DFT results

formula & space group & case & functional & result & lab value \\
\hline
PaLaO$_{4}$ & No. 166 & temperature: 300 & r²SCAN & lattice thermal conductivity along the c axis at 300 K (BTE, r2SCAN) 9.67 W/m·K & - \\
ReNbS$_{4}$ & No. 51 & temperature: 300 & r2SCAN+rVV10 & lattice thermal conductivity along the c axis at 300 K (BTE, r2SCAN) 70.06 W/m·K & - \\
ilmenite-type MgGeO3 & R-3 & temperature: 300, grain: 20 & r²SCAN & lattice thermal conductivity along the c axis at 300 K (BTE, r2SCAN) 14.66 W/m·K & - \\
CdSb$_{2}$I$_{2}$ & No. 166 & temperature: 300 & r2SCAN+D4 & lattice thermal conductivity along the c axis at 300 K (BTE, r2SCAN) 0.14 W/m·K & - \\
Ca$_{7}$Si$_{2}$Bi$_{2}$ & No. 166 & temperature: 300 & r²SCAN & lattice thermal conductivity along the c axis at 300 K (BTE, r2SCAN) 1.28 W/m·K & - \\
GaSnSbO6 & P42nm & temperature: 300 & r²SCAN & lattice thermal conductivity along the c axis at 300 K (BTE, r2SCAN) 27.98 W/m·K & - \\
ScBr2F & Immm & temperature: 300 & r2SCAN+rVV10 & lattice thermal conductivity along the c axis at 300 K (BTE, r2SCAN) 0.88 W/m·K & - \\
Zn$_{2}$Cd$_{3}$Hg$_{3}$S$_{8}$ & No. 160 & temperature: 300 & r2SCAN+rVV10 & lattice thermal conductivity along the c axis at 300 K (BTE, r2SCAN) 1.09 W/m·K & - \\
ZnPo & F-43m & temperature: 300 & r2SCAN+rVV10 & lattice thermal conductivity along the c axis at 300 K (BTE, r2SCAN) 10.88 W/m·K & - \\
CdTe & - & temperature: 300, grain: 50 & r2SCAN+rVV10 & lattice thermal conductivity along the c axis at 300 K (BTE, r2SCAN) 5.50 W/m·K; r²SCAN+vdW ratio κ$_{ph}$(50 nm grains)/κ$_{ph}$(bulk) at 300 K 35 % & thermal conductivity = 0.06 W/(cm K), or 6 W/(m K) (298 K, approximate value) \\
Rh3IrS6 & P-1 & temperature: 300 & r2SCAN+rVV10 & lattice thermal conductivity along the c axis at 300 K (BTE, r2SCAN) 21.45 W/m·K & - \\
chalcopyrite MgSiP2 & I-42d & temperature: 300 & r²SCAN & lattice thermal conductivity along the c axis at 300 K (BTE, r2SCAN) 26.11 W/m·K & - \\
SnMgAg$_{2}$Te$_{4}$ & No. 82 & temperature: 300 & r2SCAN+rVV10 & lattice thermal conductivity along the c axis at 300 K (BTE, r2SCAN) 1.08 W/m·K & - \\
AlGa$_{3}$N$_{4}$ & No. 186 & temperature: 300 & r²SCAN & lattice thermal conductivity along the c axis at 300 K (BTE, r2SCAN) 142.89 W/m·K & - \\
double perovskite TaAlSr$_{2}$O$_{6}$ & No. 225 & temperature: 300 & r²SCAN & lattice thermal conductivity along the c axis at 300 K (BTE, r2SCAN) 9.07 W/m·K & - \\
cristobalite-like BPO$_{4}$ & - & temperature: 300 & r²SCAN & lattice thermal conductivity along the c axis at 300 K (BTE, r2SCAN) 49.56 W/m·K & - \\
AuS & No. 14 & temperature: 300 & r2SCAN+rVV10 & lattice thermal conductivity along the c axis at 300 K (BTE, r2SCAN) 8.01 W/m·K & - \\
GaAuO$_{2}$ & No. 166 & temperature: 300 & r²SCAN & lattice thermal conductivity along the c axis at 300 K (BTE, r2SCAN) 27.69 W/m·K & - \\
AuScO2 & R-3m & temperature: 300 & r²SCAN & lattice thermal conductivity along the c axis at 300 K (BTE, r2SCAN) 21.85 W/m·K; r2SCAN lattice thermal conductivity to linear CTE ratio κ$_{L}$/α at 300 K 3.11 MW/m & - \\
In$_{2}$S$_{3}$ & No. 70 & temperature: 300 & r²SCAN & lattice thermal conductivity along the c axis at 300 K (BTE, r2SCAN) 0.96 W/m·K & - \\
Ca3Mg2O2N2 & R-3m & temperature: 300, grain: 20 & r²SCAN & lattice thermal conductivity along the c axis at 300 K (BTE, r2SCAN) 9.69 W/m·K & - \\
InAgTeSe & No. 24 & temperature: 300 & r²SCAN & lattice thermal conductivity along the c axis at 300 K (BTE, r2SCAN) 0.93 W/m·K & - \\
Nd$_{4}$TlRb$_{2}$CsTe$_{8}$ & No. 12 & temperature: 300 & r2SCAN+rVV10 & lattice thermal conductivity along the c axis at 300 K (BTE, r2SCAN) 0.60 W/m·K & - \\
ScSbTe$_{3}$ & No. 160 & temperature: 300 & r2SCAN+rVV10 & lattice thermal conductivity along the c axis at 300 K (BTE, r2SCAN) 1.21 W/m·K & - \\
RhCoMgS$_{4}$ & No. 74 & temperature: 300 & r²SCAN & lattice thermal conductivity along the c axis at 300 K (BTE, r2SCAN) 22.06 W/m·K & - \\
GaAsO$_{4}$ & No. 65 & temperature: 300 & r²SCAN & lattice thermal conductivity along the c axis at 300 K (BTE, r2SCAN) 41.54 W/m·K & - \\
Pd$_{3}$K$_{2}$Te$_{4}$ & No. 70 & temperature: 300 & r²SCAN & lattice thermal conductivity along the c axis at 300 K (BTE, r2SCAN) 0.22 W/m·K & - \\
SnRb$_{3}$Cs$_{2}$P$_{3}$ & No. 14 & temperature: 300 & r2SCAN+rVV10 & lattice thermal conductivity along the c axis at 300 K (BTE, r2SCAN) 0.38 W/m·K & - \\
Sn$_{2}$Ge & No. 138 & temperature: 300 & r²SCAN & lattice thermal conductivity along the c axis at 300 K (BTE, r2SCAN) 13.09 W/m·K & - \\
VBO$_{4}$ & No. 141 & temperature: 300 & r²SCAN & lattice thermal conductivity along the c axis at 300 K (BTE, r2SCAN) 45.41 W/m·K & - \\
Pb$_{3}$Ge$_{10}$Te$_{10}$S$_{3}$ & No. 146 & temperature: 300 & r2SCAN+rVV10 & lattice thermal conductivity along the c axis at 300 K (BTE, r2SCAN) 0.59 W/m·K & - \\
TiAl$_{2}$O$_{5}$ & No. 62 & temperature: 300 & r²SCAN & lattice thermal conductivity along the c axis at 300 K (BTE, r2SCAN) 12.34 W/m·K & TiAl2O5 (orthorhombic, Cmcm): thermal conductivity = 2 W/(m K) (ceramic, 293 K) \\